DFT results

FeMgPd$_{6}$ (P4/mmm), under biaxial strain of -2% in the (001) plane | PBEsol+DMFT | largest lasting moment of a d shell in the paramagnet 2.922 μB | largest instantaneous moment of a d shell 3.044 μB
NaAgBaFeV2O8 (P3m1) | PBEsol | volume 12.6 Å³/atom